Computed values

wurtzite AlN, N_{i}-Y_{Al} associate, charge 0, spin 1/2, about Cs symmetry, nucleus: N with 4 Al at 1.85 to 1.91 Å, 2.72 Å from the atom with the most spin, mean of 2 alike
functional: DD-PBE0 on HSE06 geometries
¹⁴N Fermi contact hyperfine constant: 1.49 MHz
dipolar hyperfine coupling T of ¹⁴N (A∥ = A_iso + 2T): 0.67 MHz
¹⁴N nuclear quadrupole coupling constant: -0.71 MHz
N↑ − N↓ in the atom's Voronoi cell: 0.010 electrons